Calculated properties

At the BEEF-vdW on rev-vdW-DF2 geometries level, an ordered monolayer of the carboxylic acid C12H24O2 (R-COOH → RCOO* + ½ H2, R = undecyl) on unmodified cobalt (0001) (3.81 molecules per square nanometre, with 1 in the computational cell) (remark: not checked against measurements; uncertain by about 0.2 μB) shows a change in the ferromagnetic slab's spin moment on coating of 0.0 μB per molecule.